Computed values

We ran optB88-vdW on Be2Pb2P3Sb (C2) (on the lattice of Be2Sn2P3Sb) and found that its density of electronic states g(E) within roughly 0.2 eV on either side of the Fermi level is 0.066 states/eV per atom. We ran PBEsol+SOC on Ta4Al (I4/m) and found that its density of electronic states g(E) within roughly 0.2 eV on either side of the Fermi level is 0.996 states/eV per atom.